tetragonal RuCoNiAl₃ (P4mm) by HSE06 hybrid DFT -> cell volume per atom 12 A^3/atom
cubic MgHfIrIn (F4̄3m) by RPA@r²SCAN -> formation energy per atom -0.5 eV/atom
orthorhombic ordered Cs₀.₅Rb₁.₅FeO₂ (Amm2) by SevenNet-l3i5 (machine-learned potential) -> Voigt–Reuss–Hill shear modulus 11.29 GPa, E_Hill 28.97 GPa, νH 0.283, isotropic aggregate VP 3.179 km/s, transverse wave speed cT in a polycrystalline solid 1.749 km/s, ΘD (elastic) 197.4 K
coloradoite (HgTe), at 2 gigapascals by DFT (PBEsol) -> a 6.419 Å, density 8.243 g/cm3, mean nearest-neighbor separation 2.779 Å, shortest Hg–X distance (X in the first shell) 2.779 Å, maximum first-shell bond length around mercury 2.779 Å, (V − V0)/V0 -4.155 % [observed: HgTe (F-43m) at ambient pressure: a = 6.43 Å (300 K); HgTe (cubic, F-43m) at ambient pressure: density 8.09 g/cm³]
Pb3SnS4 (R-3m), +2.4% biaxial strain in the (0001) plane by SevenNet-0 (machine-learned potential) -> cell volume per atom 27 A^3/atom
trigonal Ga₂NP (P3m1), (101̄0) biaxial strain, ε∥ = +2.4%, ε⊥ = 0 by DFT (PBEsol) -> free-carrier plasma energy averaged over all directions 1.883 eV, ρ0λ averaged over transport directions 68.12 10⁻¹⁶ Ω m², elastic strain energy 14.36 meV atom⁻¹, average in-plane stress (tensile positive) 5.841 GPa
orthorhombic Au₅Cu (Pmmm) by r2SCAN meta-GGA -> cell volume per atom 17 A^3/atom
monoclinic ordered Cs₂Si₀.₅Ge₀.₅S₃ (Cm), at 2 gigapascals by HSE06 hybrid DFT -> a 13.44 Å, b 7.005 Å, lattice constant c 9.721 Å, density 3.634 g/cm3, mean nearest-neighbor separation 2.553 Å, shortest Ge–X distance (X in the first shell) 2.148 Å
tetragonal SrAuGe₃ (I4mm) by HSE06 hybrid DFT -> lowest zone-centre optic mode frequency (negative when imaginary) 73.02 cm⁻¹
monoclinic ordered GeS₀.₅Se₀.₂₅Te₀.₂₅ (Cm), at 2 gigapascals by HSE06 hybrid DFT -> calculated Eg^dir 0.398 eV
monoclinic ZnCrO₄ (P2/c) by PET-OMAD-S (machine-learned potential) (remark: without LO-TO splitting) -> ω_max(Γ) 848 cm⁻¹
tetragonal CsRbTe (P4/nmm), biaxial ε∥ = -3%, (001) plane by r2SCAN meta-GGA (remark: without LO-TO splitting) -> ω_max(Γ) 87 cm⁻¹
trigonal TaWV₂S₈ (P3m1) by HSE06+D3(BJ) -> cell volume per atom 17 A^3/atom
tetragonal ordered Ca₃Mg₁.₅Cd₀.₅Al (I4mm) by r2SCAN meta-GGA -> density 2.320 g/cm3, mean nearest-neighbor separation 3.302 Å, a 5.386 Å, lattice constant c 23.67 Å, average distance between Mg and its 14 nearest neighbours 3.598 Å, average distance between Cd and its 14 nearest neighbours 3.570 Å
monoclinic Sn₆SiGe₅ (Cm) by GFN1-xTB (tight binding) -> K0 67 GPa
tetragonal Nb₂Ag (I4/mcm) by BEEF-vdW -> formation energy per atom 0.5 eV/atom